At the DFT (PBEsol) level, Hf₂Nb₂N₃ in Imm2, No. 44 shows a bulk modulus of 262 GPa.
According to PET-MAD-S 1.6 (machine-learned potential), CsCdAs in C2/m, No. 12 (remark: doubtful: it relaxed to a cell whose proportions differ from the given one's by over 8%) has a bulk modulus of 19 GPa.
According to MACE-MPA-0 (machine-learned potential), HfRuIrAl in F-43m, No. 216 has a bulk modulus of 232 GPa.
At the PET-OMat-S (machine-learned potential) level, ScAlTa₂O₈ in Imm2, No. 44 shows a bulk modulus of 201 GPa.
According to DFT (PBEsol), TaMoRu₄Pt₂ in I4/mmm, No. 139 has a bulk modulus of 318 GPa.
According to DFT (PBEsol), TiVGaAl in Pmmm, No. 47 has a bulk modulus of 141 GPa.
According to DFT (PBEsol), SrZrP₂O₈ in P-3m1, No. 164 has a bulk modulus of 75 GPa.
At the MACE-MPA-0 (machine-learned potential) level, Y2ZrC3 in I4/mmm shows a bulk modulus of 135 GPa.
At the PET-MAD-S 1.6 (machine-learned potential) level, Y₂PbSnO₆ in R-3, No. 148 shows a bulk modulus of 116 GPa.
According to PET-MAD-S 1.6 (machine-learned potential), Ca₅SeS₃Te in Cm, No. 8 has a bulk modulus of 52 GPa.
At the DFT (PBEsol) level, Mg₃Zn₅S₅Te₃ in P3m1, No. 156 shows a bulk modulus of 56 GPa.
According to MACE-MPA-0 (machine-learned potential), In₄Au₄BiSb₃ in P-43m, No. 215 has a bulk modulus of 58 GPa.